DFT results

## amorphous Ga2O3 (a-Ga2O3), metal with a share of the trapped electrons at an O vacancy (charge 0)
HSE06 on r²SCAN geometries results
remark: such values missed their lab check; a learned potential made the glass; some sites include a lasting rearrangement of the glass
size of the quadrupole coupling C_Q of ⁷¹Ga (mean over 33 sites where that is Ga): 23.6 MHz
size of the quadrupole coupling C_Q of ⁷¹Ga (lowest of 33 sites where that is Ga): 11.9 MHz
size of the quadrupole coupling C_Q of ⁷¹Ga (highest of 33 sites where that is Ga): 35.1 MHz
scatter (1σ) of the size of the quadrupole coupling C_Q of ⁷¹Ga (over 33 sites where that is Ga): 6.2 MHz
size of the quadrupole coupling C_Q of ⁷¹Ga (mean over the 22 sites where it's bonded to 3 O): 25.4 MHz
size of the quadrupole coupling C_Q of ⁷¹Ga (mean over the 10 sites where it's bonded to 4 O): 20.9 MHz

## cubic scandium oxide, Na_i, atoms exchanged with reservoirs of the pure elements
rev-vdW-DF2 with HSE06 band edges results
remark: a lower state may be missing; not checked against measurements
formation energy with Fermi level in mid gap: 1.17 eV
most stable charge with Fermi level in mid gap: 1 e

## SiCl4 adsorbed on Si-terminated tetragonal WSi2(112)
r²SCAN+rVV10//rev-vdW-DF2 results
remark: the same calculation in rev-vdW-DF2 missed its lab check on binding energies
harmonic free energy of adsorption at 10 Pa (200 °C): 0.75 eV
harmonic free energy of adsorption at 10 Pa (300 °C): 0.98 eV
harmonic free energy of adsorption at 10 Pa (400 °C): 1.20 eV

## non-crystalline Si3N4 with 4.3 surface NH2 and 4.3 surface NH per square nanometer, reaction N-H* + MoO2Cl2 → N-MoO2Cl* + HCl at a full inhibitor layer of CF3COOH (bound by CF3COOH + NH2* → C2O2F3* + NH3; 3.4 per nm²), 1.16 nm² supercell
r²SCAN+rVV10 results
remark: not checked against measurements; its edge-sharing tetrahedra may be unusually reactive; one patch of a glass that a learned potential made; the slab has a lower form
transition-state energy (relative to the separated reactants): 0.54 eV
activation barrier (from the adsorbed state): 1.37 eV
reaction energy (from the separated reactants to the adsorbed products): 0.23 eV
reaction energy (from the separated reactants to the separated products): 0.14 eV

## TiN(111)/o-Hf0.5Zr0.5O2/TiN(111) capacitor with 5.6 excess O atoms/nm², O atom (bonded to 2 Zr at 2.08 to 2.28 Å and 2 Hf at 2.16 to 2.21 Å; 2.4 Å from the defect's centre; 4.1 Å into the orthorhombic Hf0.5Zr0.5O2 from the electrode's outer plane that the polarization points away from) at an O vacancy (3.8 Å into the orthorhombic Hf0.5Zr0.5O2 from the electrode's outer plane that the polarization points away from) in a stack
r²SCAN results
remark: one small model of the interface; the oxide has a head-to-head domain wall
Bader charge of O (ground state): -1.39 e
gain of electrons on the atom with a core hole (in the bands within about 1 eV of the Fermi level): 0.00

## the reactant complex of the gas-phase oxidative addition Rh(Me-amd)(CO)2 + HCl → RhH(Me-amd)Cl(CO)2, singlet; Me-amd: N,N'-dimethylacetamidinate
PW6B95-D3(BJ)//ωB97X-D3(BJ) results
remark: not checked against measurements
enthalpy at 298 K relative to the separated reactants: -26.9 kJ/mol

## amorphous oxide with a metal composition of In:Ga:Zn = 10:1:1, O atom (bonded to 3 In and 1 Zn; 2.61 Å from the defect) at interstitial H (charge -1; as H on metal; nearest metals In at 1.7 Å, In at 2.2 Å, Zn at 2.3 Å, Zn at 3.4 Å and In at 3.5 Å)
HSE06 on r²SCAN geometries results
remark: such values missed their lab check; a learned potential made the glass; usually not the lowest form at this charge; includes a lasting rearrangement of the glass
quadrupole coupling C_Q of ¹⁷O: -1.53 MHz

## substitutional F at the O site in a-InGaZnO with In:Ga:Zn = 3:2:1, charge -1, as a fluoride ion, with two electrons trapped near it, with F bonded to Ga at 1.94 Å, In at 2.33 Å, In at 2.52 Å
r²SCAN results
remark: a learned potential made the glass
highest harmonic wavenumber of the defect's atoms, with the host held: 391 cm-1
Bader charge of that F: -0.81 e

## baddeleyite-type hafnium oxide, Pd_Hf, charge -2, atom: O with 1 Pd at 1.97 Å and 2 Hf at 1.99 to 2.12 Å, 2.0 Å from the defect
PBEsol ΔSCF on r²SCAN geometries results
remark: such values missed their lab check
core-level O 1s binding-energy shift (relative to the same site in the perfect crystal): -0.48 eV
core-level O 1s binding-energy shift (relative to the mean over O's sites in the perfect crystal): -0.71 eV

## isolated neutral C–Ag diatomic system, energies in the center-of-mass system, classical scattering by the repulsive branch of the lowest state identified
scalar-relativistic Hartree-Fock results
remark: not checked against measurements
momentum-transfer cross section (at 100 eV): 2.46 Å²
momentum-transfer cross section (at 300 eV): 1.47 Å²
momentum-transfer cross section (at 1000 eV): 0.721 Å²
momentum-transfer cross section (at 3000 eV): 0.315 Å²

## the gas-phase dissociation Mg(OH)(OEt) → Mg(OEt) + OH
B2GP-PLYP-D3(BJ)//ωB97X-D3(BJ) results
remark: not checked against measurements
bond dissociation energy at 0 K: 4.59 eV

## vanadium tetraphosphide (C2/c, monoclinic)
rev-vdW-DF2 results
shortest P-P distance: 2.225 Å
shortest P-V distance: 2.340 Å
shortest V-V distance: 3.215 Å

## dissociation of adsorbed SiH2I2 into SiHI2* and H* on Si-terminated Mo3Si(110)
harmonic transition-state theory on rev-vdW-DF2 results
remark: this method missed its lab check on barriers; it probably has a faster way to split
log10 of the forward rate constant in s⁻¹ (200 °C): 12.4
log10 of the forward rate constant in s⁻¹ (300 °C): 12.6
log10 of the forward rate constant in s⁻¹ (400 °C): 12.7
log10 of the backward rate constant in s⁻¹ (300 °C, per site at unit coverages): 10.6
log10 of the reaction probability per collision from the gas (300 °C): 0.0

## gaseous ZnMe2(thf)⁺, doublet, cation of: dimethyl(tetrahydrofuran)zinc
ωB97X-D3(BJ) results
shortest Zn-C distance (center to ligand): 1.959 Å
longest Zn-C distance (center to ligand): 2.198 Å
Zn-O distance: 1.950 Å
C-Zn-C angle: 107 degrees
smallest C-Zn-O angle: 106 degrees
largest C-Zn-O angle: 147 degrees

## the aqueous cleavage of the Si-N bond of Si(OSi(OH)3)(OH)2-NHSiH3 (a cluster model of nitride with silica on it) by HF2⁻, 3 further explicit waters, etchant at 1 mol/L, associative path
ωB97M-V/SMD//B3LYP-D4 results
remark: this method missed its lab check
Gibbs energy of the product complex relative to the separated reactants (25 °C): -40.7 kJ/mol

## amorphous HfO2/amorphous SiO2 heterostructure, Si atom (bonded to 4 O at 1.63 to 1.65 Å; 0.2 Å into the amorphous HfO2 from the interface) in a stack
r²SCAN ΔSCF on HSE06 geometries results
remark: atoms' shifts narrowly missed their lab check; one small model of the interface; the frozen core made Si's shifts 12% too large in test molecules; includes this model's interface dipole
core-level Si 2p binding-energy shift (relative to the mean line inside the amorphous SiO2): -0.28 eV